First-principles data

1. In₃GaAl₂Sb₆ (#8): PBEsol a 14.86 Å, cell length b 4.484 Å, cell length c 12.65 Å, β angle of the conventional unit cell 115.2 deg
2. W2C (P-31m), N substituting for C (site 2 of 2), 1 in 9: PBE a 5.244 Å, cell length c 4.781 Å, average bond length at the dopant site (6 nearest neighbors) 2.136 Å, lattice volume change on a per-atom basis -0.095 %